At the BKS (force field) level, β-cristobalite SiO2 [I-42d] (-2.4% biaxial strain in the (100) plane) (remark: doubtful) shows an E_strain of 4.440 meV atom⁻¹ and a half-trace of the in-plane stress tensor (compression negative) of -1.639 GPa.